First-principles data

DFT (PBEsol) run on single Ti atom adsorbed on the pristine β-Si₃N₄(0001) surface, including any reaction with the surface (remark: the same calculation in r2SCAN+rVV10 missed its lab check; it reacts with the surface, and a lower structure may well be missing; the surface is metastable, as it has a lower form) finished: binding energy relative to the free atom (positive = bound) = 8.03 eV
DFT (PBEsol) run on a single In adatom on hydroxylated monoclinic HfO2(-111), with 2.3 terminal OH and 2.3 bridging OH per nm², unreacted with the surface (remark: the same calculation in r2SCAN+rVV10 missed its lab check) finished: binding energy relative to the free atom (positive = bound) = 1.41 eV
HSE06+D3(BJ)//r2SCAN+rVV10 run on single titanium adatom on the hydrogen-terminated (111) surface of silicon (one hydrogen atom per top-layer atom), including any reaction with the surface (remark: the same calculation in r2SCAN+rVV10 missed its lab check; it reacts with the surface, and a lower structure may well be missing) finished: binding energy relative to the free atom (positive = bound) = 2.83 eV
rev-vdW-DF2 run on single Ni adatom on α-cristobalite SiO2(101) with 2.4 OSiMe3 and 2.4 OH per nm², unreacted with the surface (remark: the same calculation in r2SCAN+rVV10 missed its lab check; may include a change of the surface itself; an atom lies within the surface; rests on an intact structure that is metastable against reacting with the surface; the program warned about an electronic state) finished: binding energy relative to the free atom (positive = bound) = 1.78 eV